{"compound": "Ba2CaHf2ZrO9", "space_group": "Amm2", "method": "DFT (PBEsol)", "theoretical bandgap energy [eV]": 3.38}
{"compound": "SrPbTi2O6", "space_group": "P4/mmm, no. 123", "method": "B3LYP", "theoretical bandgap energy [eV]": 3.62, "measured": "Pb0.5Sr0.5TiO3 (alloy): optical gap 3.55 eV (film)"}
{"compound": "L10 NiFe", "space_group": "P4/mmm, no. 123", "system": "(110) facet, 10.5 Å slab", "method": "DFT (PBE)", "theoretical bandgap energy [eV]": 0.00}
{"compound": "Sn3Hf3S6Te4Se2", "space_group": "P3", "method": "PBE+D3(BJ)", "theoretical bandgap energy [eV]": 0.00}